First-principles data

Q: What does r²SCAN+rVV10 give for the reaction OH* + MeSO3H → O3SMe* + H2O (surface group's replacement) on hydroxylated MgO(111), with 13.1 bridging OH per nm² (0.91 nm² cell)?
A: The new Mg-O bond length in the product is 2.23 Å.